Calculated properties

CaLaZn10 (P6/mmm, no. 191), (11-20) surface by r²SCAN => surface energy per unit area 1.13 J/m^2
defect chalcopyrite cadmium indium telluride by r²SCAN with the gap of HSE06, with independent particles => max. principal RI (λ = 1550 nm) 2.91
Ta3NbC4 (Cmmm, no. 65) by r²SCAN => magnetic moment 0.00 μB per atom
zinc-blende BP (F-43m) by DD-r²SCANH => E_g^dir − E_g (DD-r2SCANH) 2.28 eV
Li2Ti4O9 (P-3c1) by r²SCAN+rVV10 => magnetic moment 0.00 μB per atom
MgZn2Se3 (Cc, no. 9) by HSE06, on the structure from r²SCANh, of the electrons alone, at long wavelengths => n_HSE06 2.317, optical birefringence from the HSE06 hybrid functional 0.008
Ru3Os (P6_3/mmc, no. 194) by GGA-PBEsol => V/N 13.4 Å3/atom
orthorhombic MgGeN2 (Pna21), temperature: 300, mass of: Ge, mass: 28.1 by Boltzmann equation in r²SCAN, with Ge's mass set to 28.1 => Tr(κ_ph)/3 at room temperature from the phonon Boltzmann equation at the r2SCAN level, with one atomic species assigned a different mass 77.21 W/m-K, r2SCAN Boltzmann-transport lattice thermal conductivity κ_l along the best-conducting direction at room temperature after mass substitution on one element 78.48 W/m-K, lowest directional κ_L at room temperature (r2SCAN, phonon BTE, mass of one element altered) 76.47 W/m-K, lattice thermal conductivity anisotropy κ_max/κ_min at room temperature with one element's mass changed (BTE, r2SCAN) 1.03, orientationally averaged lattice thermal conductivity κ_l at room temperature with monoisotopic elements and mass substitution on one species (Peierls–Boltzmann equation, r2SCAN) 83.28 W/m-K, average phonon linewidth-to-frequency ratio at room temperature from the r2SCAN Boltzmann transport equation with the mass of one element modified 0.35 %
Nd2Co2In (Cmmm), (111) surface by r²SCAN => WF 3.56 eV
monoclinic Nb6C5 (C2/m) by r²SCAN => line resistivity at 8 nm linewidth and 300 K (square cross-section, r2SCAN with any spin-orbit coupling correction) 44.2 μΩ-cm, Drude relaxation time at room temperature (r2SCAN, with any spin-orbit correction) 10.2 fs, phonon-limited resistivity at 77 K from the Ziman formula (r2SCAN, including any spin-orbit correction) 2.87 μΩ-cm, unscreened plasma frequency (r2SCAN, spin-orbit corrected where applicable) 3.73 eV, phonon-limited TCR at room temperature (r2SCAN, including any SOC correction) 0.455 % per K, ρ_max/ρ_min over directions (r2SCAN, SOC-corrected where applicable) 1.52
MgZn4Se5 (P3m1, no. 156) by r²SCAN => computed energy gap 1.98 eV
Pd4Cu3Al2 (I4/mmm, no. 139), (219) surface by r²SCAN => surface energy per unit area 1.71 J/m^2
LiVO3 (lithium metavanadate) (R-3, no. 148), temperature: 900, bands: hse06, carriers: electrons, doping: 19 by phonons at Γ and the response to a field (r²SCAN) => static dielectric constant ε_s (AMSET input) 23.4, ħω_po 75 meV
Ti3ZnO (Cmcm, no. 63) by r²SCAN with the coupling to phonons => electronic heat capacity coefficient calculated with r2SCAN, after any correction for spin-orbit interaction 9.93 mJ/(mol K²)
spinel zinc cobaltite, (100) surface, spin polarisation off by r²SCAN+U (remark: may be polar) => surface energy per unit area 2.37 J/m^2
Pr6OsO12 (R-3, no. 148) by r²SCAN => density 6.89 g/cm^3, E_hull (compound itself excluded from the hull) 7 meV per atom